When Cu_4 cluster adsorbed on a freestanding MoS2 monolayer with a top-side S vacancy concentration of 1/16 (lowest-energy structure found, unreacted with the surface) is calculated with PBEsol (remark: the same calculation in r2SCAN+rVV10 missed its lab check; each separated part has a vacancy of its own), the binding energy per atom against isolated adatoms (positive if bound) is -0.19 eV, the energy to detach one atom as an isolated adatom is 0.02 eV and the energy to split into adsorbed clusters of 2 and 2 atoms is 0.66 eV.
We ran r2SCAN+rVV10 on rock salt AlN with B on 20.8% of the cation sites (stress-free, one quasi-random Al38B10N48 cell) and found that its volume per cation site is 16.62 Å³.
When gaseous Mo(C6H6)⁺ (cation of: (benzene)molybdenum) is calculated with ωB97M-V//ωB97X-D3(BJ), the ground-state spin multiplicity is 2.
When the Pd-Al compound Pd5Al3 (Pbam, #55) (at the r2SCAN equilibrium geometry, lattice constants ordered c < a < b) is calculated with r2SCAN + spin-orbit coupling, the ballistic conductance per area (across the (001) plane) is 0.462 ×10¹⁵ S/m², the ballistic conductance per area (across the (100) plane) is 0.394 ×10¹⁵ S/m², the ballistic conductance per area (across the (010) plane) is 0.413 ×10¹⁵ S/m², the ballistic conductance per area (across the (110) plane) is 0.395 ×10¹⁵ S/m², the ballistic conductance per area (across the (101) plane) is 0.431 ×10¹⁵ S/m² and the ballistic conductance per area (across the (011) plane) is 0.465 ×10¹⁵ S/m².
We ran PBEsol on a cobalt-on-silicon antisite defect (Co(Si)) in FeSi-type cobalt monosilicide (remark: not checked against measurements) and found that its change in formation energy at a hydrostatic volume change of -1.5% is 25 meV, its change in formation energy at a hydrostatic volume change of +1.5% is -25 meV, its change in formation energy at -2% biaxial strain in the (001) plane is 30 meV, its change in formation energy at +2% biaxial strain in the (001) plane is -50 meV, its change in formation energy at -1% strain under uniaxial stress along [100] is 6 meV and its change in formation energy at +1% strain under uniaxial stress along [100] is -9 meV.
We ran r2SCAN+rVV10 on bis(ethylcyclopentadienyl)ruthenium adsorbed on a full inhibitor layer of acetylacetone (enol) (bound by Hacac → C5H7O2* + ½ H2; 2.7 per nm²), less one molecule per cell, on bare Co(0001) surface (A = 1.47 nm² per cell) and found that its shortest distance from the molecule's C to the surface's Co is 3.39 Å, its height of the precursor's Ru above the undisturbed layer's top heavy atom is 2.2 Å and its net Bader charge of the adsorbed molecule is -0.03 e.
We ran ωB97M-V/C-PCM//B3LYP-D4 on the aqueous cleavage of the Si-N bond of SiF3-NHSiH3 (a cluster model of silicon nitride) by water (helped by HF) (3 further explicit waters, etchant at 1 mol/L, associative path) (remark: this method missed its lab check; no saddle was found, so a constrained structure stands in for it) and found that its Gibbs energy of the third transition state relative to the separated reactants (Si-N breaks, 25 °C) is 8.4 kJ/mol.
When wurtzite-type Al0.67Sc0.33N with gallium substituted on 16.7% of the cation sites ((0001) epitaxial film, biaxial strain of -3%, alloy modelled by one Al24Sc16Ga8N48 SQS, spatially uniform P reversal passing through hexagonal BN-like layers) is calculated with HSE06 on r2SCAN+rVV10 geometries, the calculated band gap (at the transition state) is 3.08 eV.
When vacancy-mediated migration of rhodium in nickel monoaluminide (Pm-3m, #221) (on the Ni sublattice, in a pair with one Ni vacancy) is calculated with PBEsol on r2SCAN geometries (remark: not checked against measurements), the solute-vacancy binding energy (positive if they attract) is 0.03 eV.
When the Si-Si cleavage reaction between F⁻(aq) and the Si(OH)3-SiH2OH cluster model of silicon (3 additional explicit H₂O, etchant at 1 mol L⁻¹, associative reaction path) is calculated with LC-ωPBE-D3(BJ)/SMD//B3LYP-D4 (remark: this method missed its lab check), the Gibbs energy of the product complex relative to the separated reactants (25 °C) is -90.1 kJ/mol.
We ran ωB97M-V//ωB97X-D3(BJ) on gaseous InOBr (name: bromooxoindium) and found that its change in the cation's energy on relaxing from the neutral's geometry (the cation is rearranged) is -0.73 eV and its change in the anion's energy on relaxing from the neutral's geometry is -1.07 eV.
We ran r2SCAN on a tungsten interstitial defect (W(i)) in wurtzite aluminum nitride (P6_3mc, #186) (remark: the guest may have taken a host atom's site) and found that its distance from the W atom to its nearest neighbour, N (charge +5) is 1.83 Å and its distance from the W atom to its nearest neighbour, N (charge +4) is 1.93 Å.
We ran ωB97X-D3(BJ) on gaseous MoCp(OH)2 (name: (cyclopentadienyl)dihydroxomolybdenum) (remark: a ground state's spin is unsure) and found that its Hirshfeld charge on the Mo atom is 0.52 e, its Hirshfeld charge on the cyclopentadienyl ligand is -0.07 e, its least positive Hirshfeld charge on one hydroxo ligand is -0.23 e, its most positive Hirshfeld charge on one hydroxo ligand is -0.22 e, its Hirshfeld spin population on the Mo atom is 0.78 and its Hirshfeld spin population on the cyclopentadienyl ligand is 0.10.
When the reaction [C4H12NSi]H* + HfCl4 → [C4H12NSi]HfCl3* + HCl at a full inhibitor layer of bis(dimethylamino)dimethylsilane (bound by SiMe2(NMe2)2 + 2 H* → SiC4H13N* + C2H7N; 2.0 per nm²) on amorphous WO3 with 4.1 OH/nm² (model of the native oxide on W) (1.46 nm² surface unit cell, gas-phase pressure of 10 Pa) is calculated with transition-state theory on rev-vdW-DF2//r2SCAN+rVV10 (remark: not checked against measurements; a product has no bond to the surface, and might desorb; from a constrained structure, not a true saddle; one patch of a glass that a learned potential made; other bonds change too; the products lie above the transition state; the reference layer relaxed to a lower form; with estimated vibrations), the log10 of the net rate per site in s⁻¹, ignoring competing reactions (150 °C) is -2.1, the log10 of the net rate per site in s⁻¹, ignoring competing reactions (250 °C) is -1.3 and the log10 of the net rate per site in s⁻¹, ignoring competing reactions (350 °C) is -0.8.
We ran DD-r2SCAN on hafnium at a substitutional site (Hf(C)) in carbon (Fd-3m, #227) (total spin moment of 0 μB in the 0 charge state and 1 μB in the -1 charge state) (remark: such values missed their lab check) and found that its relaxation energy (charge 0, from the geometry of charge -1) is 0.04 eV, its Huang Rhys factor (charge 0, from the geometry of charge -1) is 1.9, its effective phonon energy (charge 0, along the 0/-1 configuration coordinate) is 19 meV, its relaxation energy (charge -1, from the geometry of charge 0) is 0.65 eV, its Huang Rhys factor (charge -1, from the geometry of charge 0) is 35 and its effective phonon energy (charge -1, along the 0/-1 configuration coordinate) is 18 meV.
When the band of the symmetric N-H stretch of NH2 bonded to Hf (one mode per cell) at the reacting site after the step O-HfCl3* + NH3 → O-HfCl2(NH2)* + HCl (earlier: HfCl4 binds at O-H and loses Cl as HCl) on α-cristobalite SiO2(101) surface with 4.9 single silanol groups per nm² (in-plane cell area of 1.6 nm²) is calculated with r2SCAN+rVV10 (remark: not checked against measurements; the product may have lower forms), the infrared intensity (per cell, field normal to the surface) is 1.6 km/mol.